First-principles data

Task: estimate the DFT-PBEsol result for cubic LiMgHgP (space group F-43m, cubic).
Answer: lowest Γ-point phonon frequency excluding acoustic modes (imaginary reported as negative) 85.45 cm⁻¹

Task: estimate the SG4 result for cubic MgPtAgIn (space group F-43m, cubic).
Answer: near-Fermi-level density of states (DOS, window half-width ≈ 0.2 eV) 0.291 states/eV per atom, average electron speed at the Fermi level 11.63 10⁵ m/s, unscreened plasma energy averaged over polarisation directions 7.751 eV and orientationally averaged ρλ figure of merit 9.572 10⁻¹⁶ Ω m²

Q: What does SG4 give for Nb3Ru2Mo2 (space group R-3m)?
A: The near-Fermi-level density of states (DOS, window half-width ≈ 0.2 eV) is 0.949 states/eV per atom.

Q: What does DFT-HSE06 give for tetragonal Fr2SbIBr4 (space group I4mm, tetragonal)?
A: The θD from elastic constants is 87.94 K.

Task: estimate the rev-vdW-DF2 result for trigonal ordered SnS0.5SeTe0.5 (space group P3m1, trigonal).
Answer: volume per atom 26.8 Å^3/atom

Task: estimate the DFT-PBEsol result for InAl2NSb2 (space group Imm2).
Answer: lowest Γ-point phonon frequency excluding acoustic modes (imaginary reported as negative) 59.42 cm⁻¹

Task: estimate the HISS result for monoclinic PbCdBr2I2 (space group C2/m, monoclinic) (+3.38% [010]/[001] shear strain).
Answer: computed lowest direct bandgap 4.006 eV

Q: What does MS1 give for orthorhombic Ga2AlBP4 (space group Amm2, orthorhombic)?
A: The formation energy per atom is -0.36 eV per atom.